Calculated properties

SiO2(101) surface (α-cristobalite) bearing 4.9 OH/nm² as single silanols, reaction Sn-O-H* + Hf(NMe2)4 → Sn-O-Hf(NMe2)3* + HNMe2 (next cycle's ligand exchange; following O-H* + SnCl4 → O-SnCl3* + HCl and then O-SnCl3* + H2O → O-SnCl2(OH)* + HCl and then O-SnCl2(OH)* + H2O → O-SnCl(OH)2* + HCl and then O-SnCl(OH)2* + H2O → O-Sn(OH)3* + HCl; the grafted Sn is bonded to one O and one OH of the surface), 1.63 nm² simulation cell | RPBE//r2SCAN+rVV10 (remark: not checked against measurements) | adsorption energy of the reactant before it reacts (negative values mean binding) -0.31 eV
Pca2₁ HfO2 with 6.25% Ce on the cation sites, stress-free, one Hf30Ce2O64 SQS, homogeneous ferroelectric reversal, oxygen shifting across the cation planes via the Pbcm phase | r2SCAN+rVV10 (remark: this method missed its lab check; real films switch at far lower fields) | Ec,int from the path's maximum slope, forward direction 17.2 MV/cm | theoretical intrinsic coercivity from the steepest slope of the polarization-reversal path, backward 17.2 MV/cm
W substituting for Ni at the Σ3 (112)[1-10] symmetric tilt grain boundary in CsCl-type NiAl, 2.49 solute atoms per nm² | LAK + Landauer transport (remark: the same calculation in r2SCAN missed its lab check on pure metals' clean boundaries; may not be converged) | solute-induced increase in specific grain boundary resistance 0.455 fΩ m² | specific resistance 0.761 fΩ m² | average probability of electron reflection 44.3 % | Landauer G/A 0.5823 ×10¹⁵ S/m²
TiI4/Si2H6 thermal ALD process for TiSi on Si-terminated TiSi(210) (b < c < a setting), doses: 10 Pa for 2 s then 100 Pa for 10 s, with 5 s purges | a mean-field microkinetic model on rev-vdW-DF2 (worse than guessing on published processes) (remark: this model missed its lab check; some by-products' volatility is assumed; no growth of TiSi; that may be false, as this functional puts deposition too far uphill) | net Si GPC at 100 °C 0.00 atoms/nm² | net Ti GPC at 100 °C 0.00 atoms/nm² | net Si GPC at 200 °C 0.00 atoms/nm² | net Ti GPC at 200 °C 0.00 atoms/nm² | net Si GPC at 300 °C 0.00 atoms/nm² | net Ti GPC at 300 °C 0.00 atoms/nm²